DFT results

## clean (0001) surface of cobalt, surface Co atom (bonded to 9 Co, and to C and Al of the adsorbate; 0.1 Å above the adsorbate-free surface's top heavy atom) beside intact adsorbed AlEt3, at a coverage of 1.19/nm²
RPBE ΔSCF on r²SCAN+rVV10 geometries results
remark: its lab check passed, but had no case like this; partly dissociated, with a bond stretched by over 18%; at best metastable, as a reacted form is lower; about the mean of a spin-split line
XPS chemical shift of Co 2p3/2 from the substrate component: 0.00 eV